Simulation summary

DFT-PBEsol predicts that perovskite CaTiO3 with 2 Sn for Ti in 8 formula units (one quasi-random cell, stress-free, space group P21, pseudocubic axes a ≤ b ≤ c) (remark: the same calculation in PBEsol on the r2SCAN+rVV10 structure missed its lab check) has an ε∞ along a of 5.55, a bb component of the electronic dielectric tensor of 5.59 and an optical dielectric constant along the c axis of 5.51.
PBEsol on r²SCAN+rVV10 geometries gives In/Ta-substituted SrTiO3 in the perovskite structure (1 Ti-site In and 1 Ti-site Ta per 8 f.u.) (zero-stress geometry in P1, lowest-energy atomic arrangement found, axes chosen so that apc ≤ bpc ≤ cpc) (remark: this method missed its lab check; functionals give different space groups) an ε∞ along a of 5.66, a bb component of the electronic dielectric tensor of 5.65 and an optical dielectric constant along the c axis of 5.45.
DFT-PBEsol gives perovskite SrSnO3 ((001) film at +3% biaxial strain, space group Pnma, pseudocubic axes a ≤ b) (remark: the same calculation in PBEsol on the r2SCAN+rVV10 structure missed its lab check) an ε∞ along a of 4.73, a bb component of the electronic dielectric tensor of 4.73 and an optical dielectric constant along the c axis of 4.61.
DFT (LDA) predicts that a (110) superlattice of rutile TiO2 and GeO2 (1 and 3 cation planes in turn, stress-free, space group Pmm2, the ideal rutile cell's axes a ≤ b) (remark: the same calculation in PBEsol on the r2SCAN+rVV10 structure missed its lab check) has an ε∞ along a of 4.90, a bb component of the electronic dielectric tensor of 4.90 and an optical dielectric constant along the c axis of 5.62.